Computed values

Calculations on a 2D slab of GaSbSeTe₂ with DFT-r2SCAN (remark: doubtful) yield an ionization energy of 4.8 eV.

Calculations on H₃InMn [R3m] with DFT-PBEsol yield a density of 7.174 g/cm³, a mean distance to the nearest neighbour of 1.840 Å, a lattice constant a of 4.730 Å, a lattice constant c of 6.193 Å and a mean distance from the H site to its 2 nearest neighbours of 1.737 Å.

With DFT-PBEsol, we obtain for O₃SnZr [Pm3̄m] (relaxed from Pm-3m) a formation energy of -2.4 eV/atom.

With DFT-PBE, we obtain for HfO₃Zn [R3c] a lowest optical phonon at the zone centre (negative if imaginary) of 63.14 cm⁻¹.

Calculations on Ru₂TaTi [P4/mmm] (-0.5% equibiaxial strain in (001)) with DFT-r2SCAN yield a volume of 15 Å³/atom.

Calculations on Cu2GaAlO4 [C2/m] (-1.5% biaxial strain in the (001) plane, other dimensions held) with DFT-PBE yield a mean distance to the nearest neighbour of 1.873 Å, a shortest distance from Ga to its first shell of neighbours of 1.977 Å and a longest distance from Ga to its first shell of neighbours of 2.009 Å.

Calculations on B2 W₀.₅Mo₀.₅ with optB88-vdW yield a density of states within about 0.2 eV of the Fermi level of 0.535 states/eV per atom.

Calculations on Fe₆NiPt [P4/mmm] (under uniaxial strain of -0.5% in the [100] direction) with EAM (force field) yield an energy relative to the unstrained cell of 0.197 meV/atom and a uniaxial stress, positive in tension of -1.104 GPa.

With SevenNet-l3i5 (machine-learned potential), we obtain for brookite TiO2 [Pbca] (-1.5% uniaxial strain along [010], other dimensions held) an energy relative to the unstrained cell of 2.136 meV/atom and a uniaxial stress, positive in tension of -4.153 GPa.

With PET-OMAD-S (machine-learned potential), we obtain for ordered Si₀.₅Sn₀.₅ [P3̄m1] a lowest optical phonon at the zone centre (negative if imaginary) of 61.17 cm⁻¹.

With DFT-PBE, we obtain for N₃Nb₂Ti [C2/m] (Immm site ordering) a density of states within about 0.4 eV of the Fermi level of 0.448 states/eV per atom and an energy relative to the C2/m order of 0.768 meV/atom.

With SCAN, we obtain for Ti3Pd3GeSi2 [P-62m] (-3.6% biaxial strain in the (0001) plane, other dimensions held) a computed band gap of 0.0 eV.